{"formula": "α-cristobalite SiO2(101) with single silanols (one OH per surface Si) at 4.9 per nm²", "case": "reaction O-ZrCl3* + H2O + H2O → O-ZrCl2(OH)* + HCl + H2O (co-reactant's ligand exchange; following O-H* + ZrCl4 → O-ZrCl3* + HCl; the grafted Zr is bonded to one O and one OH of the surface), 1.63 nm² supercell", "xc": "r2SCAN+rVV10", "remark": "this method missed its lab check on barriers", "activation barrier (from the adsorbed state) [eV]": 1.35, "transition-state energy (relative to the separated reactants) [eV]": -0.56, "reverse barrier (from the adsorbed products) [eV]": 0.18, "overall barrier (largest rise from any state to a later one, desorption included) [eV]": 2.17}